An isolated sheet of ZrTiS₂Se₂ was studied in BLYP (remark: doubtful: it includes the strain energy of another functional's geometry), where its mixing energy relative to isostructural TiSSe and ZrSSe sheets equals 19.75 meV/atom.
An isolated sheet of ZrTi₃S₄Se₄ was studied in DFT-r2SCAN (remark: doubtful: it includes the strain energy of another functional's geometry), where its mixing energy relative to isostructural TiSSe and ZrSSe sheets equals 19.72 meV/atom.